Computed values

Co2Ge [Pnma] by r2SCAN meta-GGA => width of the hyperbolic range of photon energy 0.00 eV, chroma C* 5, lightness L* 78.8, redness a* 1, yellowness b* 5, least plasma energy over polarisations 2.93 eV
LuFeC2 [Amm2] by r2SCAN meta-GGA => width of the hyperbolic range of photon energy 0.00 eV, chroma C* 5, lightness L* 69.7, redness a* 2, yellowness b* 5, least plasma energy over polarisations 2.58 eV
tetragonal SrLaBi [I4/mmm] by r2SCAN+rVV10 => width of the hyperbolic range of photon energy 0.36 eV, chroma C* 5, lightness L* 67, redness a* 0.00, yellowness b* -5, least plasma energy over polarisations 0.73 eV
PtGe2 [Pnnm] by r2SCAN meta-GGA => width of the hyperbolic range of photon energy 0.12 eV, chroma C* 6, lightness L* 72, redness a* 0.00, yellowness b* -6, least plasma energy over polarisations 3.85 eV
hexagonal pentaniobium trisilicide (Nb₅Si₃) [P6₃/mcm] by r2SCAN meta-GGA => width of the hyperbolic range of photon energy 0.00 eV, chroma C* 6, lightness L* 79, redness a* 0.00, yellowness b* 6, least plasma energy over polarisations 2.08 eV
tetragonal In₅Bi₃ [I4/mcm] by r2SCAN meta-GGA => width of the hyperbolic range of photon energy 0.00 eV, chroma C* 2, lightness L* 92, redness a* 0.00, yellowness b* 2, least plasma energy over polarisations 3.11 eV
rhombohedral Ca₃LaIn₄ [R-3m] by r2SCAN+rVV10 => width of the hyperbolic range of photon energy 0.00 eV, chroma C* 1, lightness L* 83, redness a* -1, yellowness b* -1, least plasma energy over polarisations 4.31 eV
trigonal MgZn₂Sb₂ [P-3m1] by r2SCAN meta-GGA => width of the hyperbolic range of photon energy 0.00 eV, chroma C* 7, lightness L* 76, redness a* 1, yellowness b* -6, least plasma energy over polarisations 1.95 eV